- gamma-gallium selenide, -1% uniaxial strain along [1-100]: HSE06+D3 lowest optical phonon at the zone centre (negative if imaginary) 57.85 cm⁻¹
- ordered Mg₀.₂₅Cd₀.₇₅S₀.₅Se₀.₅ (R3m, #160): HSE06 lowest optical phonon at the zone centre (negative if imaginary) 48.69 cm⁻¹
- ScInRb₂S₄ (P2/m, #10), on the lattice of Rb2YScS4: PBEsol lowest optical phonon at the zone centre (negative if imaginary) 58.88 cm⁻¹, mean electronic relative permittivity 5.929, long-wavelength refractive index (mean over directions) 2.435
- Ga₄In₂PAs₅ (Pmm2, #25), -3.6% uniaxial strain along [001]: PBEsol lowest optical phonon at the zone centre (negative if imaginary) 48.39 cm⁻¹